Q: What does HSE06+SOC give for the Al<sub>0.0625</sub>Ga<sub>0.9375</sub>As<sub>0.5625</sub>Sb<sub>0.4375</sub>–In<sub>0.5625</sub>Al<sub>0.1875</sub>Ga<sub>0.25</sub>As heterointerface on InP(001)?
A: The band offset CBM(second layer) − CBM(first layer) is -0.311 eV, the band offset VBM(first layer) − VBM(second layer) is 0.429 eV, the calculated bandgap of the first layer is 0.764 eV and the calculated bandgap of the second layer is 0.882 eV.